Simulation summary

r²SCAN+rVV10 predicts that TaSbSe4 [C2/m] has a reflectance at 450 nm of 33 %, a reflectance at 550 nm of 35 %, a reflectance at 633 nm of 42 % and a reflectance at 650 nm of 43 %. DFT-r2SCAN gives ZrMnNi intermetallic [Imma] a reflectance at 450 nm of 53 %, a reflectance at 550 nm of 59 %, a reflectance at 633 nm of 56 % and a reflectance at 650 nm of 57 %.